Computed values

Compound, Space group, Theory, Static permittivity behind the polarons, Mean energy of the longitudinal polar phonons [meV]
orthorhombic ZnGeN2, #33, r2SCAN+rVV10, 9.9, 85
orthorhombic NaGe2N3, #36, r2SCAN, 9.1, 82